Computed values

crystal & system & theory & remark & result \\
\hline
Σ85 (760)[001] symmetric tilt grain boundary in fcc Al & - & r2SCAN + Landauer transport & this method missed its lab check & area-normalized resistance 0.225 fΩ m²; mean electron reflectivity 23.5 %; area-normalized Landauer conductance 1.046 ×10¹⁵ S/m² \\
hcp Ru(10$\bar{1}$0)/6.9 O atoms per nm²/hcp Ru(10$\bar{1}$0) junction & listed from the bottom up, close-packed rows parallel & PBEsol + Landauer transport & the same calculation in r2SCAN missed its lab check on sharp joins of pure metals; an idealized interface & area-normalized resistance 0.695 fΩ m²; mean electron reflectivity 49.5 %; area-normalized Landauer conductance 0.7116 ×10¹⁵ S/m² \\
Cu(111)/OsAl(110) interface (fcc/CsCl structure) & listed from the bottom up, matched at 12:5 surface cells, strained by up to 1.7%, each crystal's close-packed rows turned from the last one's by 5° & PBEsol with spin–orbit coupling + Landauer transport & the same calculation in r2SCAN missed its lab check on sharp joins of pure metals; an idealized interface & area-normalized resistance 1.09 fΩ m²; average reflection probability R for electrons incident from the lower Cu side 53.9 %; mean reflection probability, electrons incident from upper OsAl 57.6 %; area-normalized Landauer conductance 0.5131 ×10¹⁵ S/m² \\
the asymmetric 41.0° grain boundary (1 -11 7)/(3 -3 1) (Σ57) in L12 Al3Sc & - & PBEsol + Landauer transport & the same calculation in r2SCAN missed its lab check on pure metals' clean boundaries & area-normalized resistance 1.99 fΩ m²; mean probability of electron backscattering into the (1 $\bar{1}$1 7) grain for incidence from that grain 53.4 %; mean probability of electron backscattering into the (3 $\bar{3}$ 1) grain for incidence from that grain 52.7 %; area-normalized Landauer conductance 0.2662 ×10¹⁵ S/m² \\
the fcc Rh(111) / 1 atomic plane of bcc W(110) / fcc Rh(111) junction & listed from the bottom up, matched at 6:5:6 surface cells, strained by up to 2.6%, each crystal's close-packed rows turned from the last one's by 19° then 19°, the two leads twinned & PBEsol + Landauer transport & the same calculation in r2SCAN missed its lab check on sharp joins of pure metals; an idealized interface; a layer is distorted or partly rebuilt & area-normalized resistance 0.925 fΩ m²; mean electron reflectivity 67.2 %; area-normalized Landauer conductance 0.7266 ×10¹⁵ S/m² \\
Σ65 (970)[001] symmetric tilt grain boundary in bcc W & - & r2SCAN + Landauer transport & this method missed its lab check & area-normalized resistance 1.01 fΩ m²; mean electron reflectivity 45.2 %; area-normalized Landauer conductance 0.4472 ×10¹⁵ S/m² \\
Σ67 (337)[1-10] symmetric tilt grain boundary in fcc Cu & - & LAK + Landauer transport & the same calculation in r2SCAN missed its lab check; a lower structure may exist; may depend on the cell's size; the boundary changed form in its last relaxation & area-normalized resistance 0.0960 fΩ m²; mean electron reflectivity 9.78 %; area-normalized Landauer conductance 1.019 ×10¹⁵ S/m² \\
asymmetric 52.2° grain boundary (5 -11 3)/(-5 -9 7) (Σ31) in fcc Ir & - & LAK + Landauer transport & the same calculation in r2SCAN missed its lab check & area-normalized resistance 0.609 fΩ m²; mean probability of electron backscattering into the (5 $\bar{1}$1 3) grain for incidence from that grain 55.3 %; mean probability of electron backscattering into the ($\bar{5}$ $\bar{9}$ 7) grain for incidence from that grain 53.3 %; area-normalized Landauer conductance 0.8921 ×10¹⁵ S/m² \\
TaN(111) (B1, Ta-terminated)/Ir(111) (A1) heterojunction & listed from the bottom up, matched at 3:4 surface cells, strained by up to 0.5%, each crystal's close-packed rows turned from the last one's by 30° & PBEsol + Landauer transport & the same calculation in r2SCAN missed its lab check on sharp joins of pure metals; an idealized interface & area-normalized resistance 0.919 fΩ m²; average electron reflection probability R from the lower TaN side 59.8 %; average electron reflection coefficient, incident from the top Ir 64.5 %; area-normalized Landauer conductance 0.6763 ×10¹⁵ S/m² \\
Σ75 (7-51)[11-2] symmetric tilt grain boundary in rock-salt TiN & - & LAK + Landauer transport & the same calculation in r2SCAN missed its lab check on pure metals' clean boundaries & area-normalized resistance 0.793 fΩ m²; mean electron reflectivity 50.0 %; area-normalized Landauer conductance 0.6304 ×10¹⁵ S/m² \\
sigma-3 [1$\bar{1}$0] tilt boundary joining the (110) plane of one bcc Nb grain to the (114) plane of the other & - & r2SCAN + Landauer transport & this method missed its lab check & area-normalized resistance 0.559 fΩ m²; mean probability of electron backscattering into the (110) grain for incidence from that grain 50.7 %; mean probability of electron backscattering into the (114) grain for incidence from that grain 52.2 %; area-normalized Landauer conductance 0.9200 ×10¹⁵ S/m² \\
Ru(0001)/a-TiN/Ru(0001) sandwich with a roughly 10 Å melt-quenched TiN layer between hcp Ru electrodes & mean of 3 small samples, listed from the bottom up, close-packed rows parallel & r2SCAN + Landauer transport & this method missed its lab check on sharp joins of pure metals; a learned potential made the glass & area-normalized resistance 4.13 fΩ m² \\
(10$\bar{1}$4)[1$\bar{2}$10] symmetrical tilt boundary in hexagonal close-packed titanium & - & r2SCAN + Landauer transport & this method missed its lab check & area-normalized resistance 2.33 fΩ m²; mean electron reflectivity 61.1 %; area-normalized Landauer conductance 0.2626 ×10¹⁵ S/m² \\
(10$\bar{1}$3)[1$\bar{2}$10] symmetrical tilt boundary in hexagonal close-packed osmium & - & PBEsol + Landauer transport & the same calculation in r2SCAN missed its lab check & area-normalized resistance 0.418 fΩ m²; mean electron reflectivity 38.4 %; area-normalized Landauer conductance 0.9195 ×10¹⁵ S/m² \\
Σ17 (223)[1-10] symmetric tilt grain boundary in CsCl-type RuAl & - & PBEsol + Landauer transport & the same calculation in r2SCAN missed its lab check on pure metals' clean boundaries & area-normalized resistance 0.873 fΩ m²; mean electron reflectivity 54.7 %; area-normalized Landauer conductance 0.6258 ×10¹⁵ S/m² \\
fcc rhodium (111) junction with a 7-atomic-plane hcp titanium (0001) liner & listed from the bottom up, matched at 16:13:16 surface cells, strained by up to 1%, each crystal's close-packed rows turned from the last one's by 14° then 14°, the two leads twinned & LAK + Landauer transport & the same calculation in r2SCAN missed its lab check on sharp joins of pure metals; an idealized interface & area-normalized resistance 4.06 fΩ m²; mean electron reflectivity 90.1 %; area-normalized Landauer conductance 0.2218 ×10¹⁵ S/m² \\